{"formula": "unsupported 4-cation-layer slab model of the rutile (P42/mnm) TiO2 (110) surface", "case": "2×1 cell with per-face substitution 1 × (3 O ⟶ 2 N), 38 Å² cell area", "xc": "r2SCAN on r2SCAN+rVV10 geometries", "remark": "not checked against measurements; these methods wrongly put other TiO2 phases below rutile", "formation energy relative to bulk rutile (P42/mnm) phase and gas-phase NH3 and H2O at 0 K [meV per cation]": 789.7}